[LDA] orthorhombic Ga4PN2As in Amm2 (remark: doubtful: it includes the strain energy of another functional's geometry): ΔH_mix relative to Ga4P3As (Amm2) and Ga4N3As (Amm2) = 72.59 meV per atom